When trimanganese carbide (Cmcm) (P = 6 GPa) is calculated with DFT (PBE) (remark: doubtful), the near-Fermi-level density of states (DOS, window half-width ≈ 0.2 eV) is 1.081 states/eV per atom.